Computed values

Within hybrid DFT (HSE06), a (100)-oriented surface of strontium copper chromium arsenide SrCuCrAs2 (I-4m2, No. 119) (8.0 Å film) (remark: doubtful: it includes the strain energy of another functional's geometry) is found to have a surface energy of 0.66 J/m2.
Within DFT (PBEsol), a (11-20)-oriented surface of Co-Pd-Ni compound CoPdNi4 (P3m1, No. 156) (5.1 Å film) is found to have a surface energy of 2.40 J/m2.
A (010)-oriented surface of Y-Pt-In compound YPt2In (P2_1/m, No. 11) (10.9 Å film) was studied in hybrid DFT (HSE06) (remark: doubtful: it includes the strain energy of another functional's geometry), where its surface energy equals 1.38 J/m2.
Within DFT (r2SCAN), the (111) surface of Ni (Fm-3m) (12.0 Å film) (remark: doubtful: it includes the strain energy of another functional's geometry) is found to have a surface energy of 2.12 J/m2. Experiment gives Ni (Fm-3m) a mean surface energy of 1.9 J/m².
A (11-20)-oriented surface of V4AuAsN2 (P-6m2, No. 187) (4.5 Å film) was studied in r2SCAN+SOC (remark: doubtful: it includes the strain energy of another functional's geometry), where its surface energy equals 1.77 J/m2.
Within MACE-MPA-0 (machine-learned potential), a (100)-oriented surface of holmium platinum silicide HoPtSi (Pnma, No. 62) (3.5 Å film) is found to have a surface energy of 1.34 J/m2.
A (110)-oriented surface of Ta-Ir-Zn compound TaIrZn2 (F-43m, No. 216) (13.1 Å film) was studied in DFT (PBEsol) (remark: doubtful: the cells may differ in a second way, such as a distortion that only some of them made, so their differences needn't come from the stated change), where its surface energy equals 2.07 J/m2.
A (110)-oriented surface of Pb2CdSeTe2 (C2/m, No. 12) (8.3 Å film) was studied in HISS (remark: doubtful: it includes the strain energy of another functional's geometry), where its surface energy equals 0.16 J/m2.
Within DFT (r2SCAN), the (010) surface of Mg2Nb2O7 (C2/m) (13.1 Å film) is found to have a surface energy of 0.78 J/m2.
Within vdW-DF-cx, the (100) surface of SrNi2Si2N (I4/mmm) (9.5 Å film) (remark: doubtful: it includes the strain energy of another functional's geometry) is found to have a surface energy of 1.71 J/m2.
The (11-20) surface of CaPtAl2 (R3m) (10.8 Å film) was studied in r2SCAN+SOC (remark: doubtful: it includes the strain energy of another functional's geometry), where its surface energy equals 1.25 J/m2.
A (110)-oriented surface of ordered In0.6Ga0.4Te (I4/mmm, No. 139) (9.1 Å film) was studied in HSE12 (remark: doubtful: it includes the strain energy of another functional's geometry), where its surface energy equals 0.22 J/m2.
Within hybrid DFT (HSE06), a (101)-oriented surface of lanthanum nickel germanide LaNi4Ge2 (I4/mcm, No. 140) (13.1 Å film) (remark: doubtful: it includes the strain energy of another functional's geometry) is found to have a surface energy of 1.48 J/m2.
A (11-20)-oriented surface of Pd-Au-Bi compound PdAuBi6 (R-3, No. 148) (10.5 Å film) was studied in r2SCAN+SOC, where its surface energy equals 0.37 J/m2.
Within hybrid DFT (HSE06), the (110) surface of ScHfCo2 (P4/mmm) (4.4 Å film) (remark: doubtful: it includes the strain energy of another functional's geometry) is found to have a surface energy of 2.17 J/m2.
A (001)-oriented surface of NaFeGe2O6 (C2/c, No. 15) (10.5 Å film) was studied in MACE-MPA-0 (machine-learned potential) (remark: not the ground state), where its surface energy equals 0.97 J/m2.
A (010)-oriented surface of rubidium potassium iodide RbK2I3 (Immm, No. 71) (10.7 Å film) was studied in vdW-DF3-opt1, where its surface energy equals 0.16 J/m2.
Within PET-OMat-S (machine-learned potential), a (010)-oriented surface of nickel silicide Ni3Si4 (C2/m, No. 12) (7.2 Å film) is found to have a surface energy of 1.59 J/m2.
Within hybrid DFT (HSE06), a (010)-oriented surface of scandium lead bismuth oxide ScPb2BiO6 (P2_1/c, No. 14) (11.7 Å film) is found to have a surface energy of 0.81 J/m2.
Within DFT (PBEsol), a (10-11)-oriented surface of barium calcium phosphide BaCa2P2 (P-3m1, No. 164) (10.8 Å film) is found to have a surface energy of 0.50 J/m2.
A (110)-oriented surface of Ti-Ta-Ru-Co compound Ti3Ta2Ru4Co (P4mm, No. 99) (4.3 Å film) was studied in DFT (r2SCAN), where its surface energy equals 2.30 J/m2.
Within PET-OMAD-S (machine-learned potential), the (101) surface of Ca5Pd4Au (P4/mmm) (13.7 Å film) is found to have a surface energy of 1.10 J/m2.
A (010)-oriented surface of Cd2HgSeTe2 (Cmc2_1, No. 36) (11.7 Å film) was studied in r2SCAN+SOC (remark: doubtful: it includes the strain energy of another functional's geometry), where its surface energy equals 0.20 J/m2.
A (110)-oriented surface of ordered Mg0.8Zn0.2Ag (P4/mmm, No. 123) (6.9 Å film) was studied in DFT (r2SCAN), where its surface energy equals 0.92 J/m2.